DFT results

HSE06 predicts that bismuth replacing molybdenum (Bi(Mo)) (site 1 of 2) in trigonal ordered W0.5Mo0.5Se0.5Te1.5 (P3m1) (1-in-6 replacement) has a calculated electronic gap between occupied and empty levels of 0.000 eV.

PBEsol predicts that antimony replacing titanium (Sb(Ti)) in α2-trititanium aluminide (1-in-18 replacement) has a calculated electronic gap between occupied and empty levels of 0.000 eV.

GW (G₀W₀@HSE06) gives a neutral hafnium-site vacancy (V(Hf)) in tetragonal ordered Hf0.5Zr0.5O2 (I4_1md) (24-atom supercell) a calculated electronic gap between occupied and empty levels of 2.717 eV.

PBEsol predicts that beryllium replacing aluminum (Be(Al)) in monoclinic ordered Ga0.75Al0.25P0.25As0.75 (Pc) (1-in-4 replacement) has a calculated electronic gap between occupied and empty levels of 0.000 eV.

HSE06 gives a neutral In-on-Al antisite (next to 3 P and 1 Sb) in InAlPSb (R3m) (32-atom cell) a calculated electronic gap between occupied and empty levels of 0.186 eV.

r2SCAN+D3(BJ)-ATM gives vanadium replacing sulfur in rhombohedral gallium(II) sulfide (GaS) (R-3m) (12.5% V substitution) (remark: doubtful: the moment doesn't fit the electron count, so bands are partly filled on this k-mesh) a calculated electronic gap between occupied and empty levels of 0.000 eV.

DD-r2SCANH gives aluminum replacing silicon (Al(Si)) (site 1 of 2) in hexagonal C2HfSi (P6_3mc) (8.33% Al substitution) a calculated electronic gap between occupied and empty levels of 0.000 eV.

r2SCAN gives barium replacing lanthanum (Ba(La)) in tetragonal Ge2LaO8Ta (I-4) (1-in-4 replacement) a calculated electronic gap between occupied and empty levels of 0.000 eV.